## monoclinic Sr3TiV2O9 in C2
r²SCAN+U results
hole effective mass perpendicular to the ab plane: 2.5 mₑ
hole effective mass along b: 2.7 mₑ
mh* along a: 3.5 mₑ

## Na2AuAs in Cmcm
r2SCAN meta-GGA results
hole effective mass along c: 0.12 mₑ
hole effective mass along b: 1.3 mₑ
mh* along a: 4.5 mₑ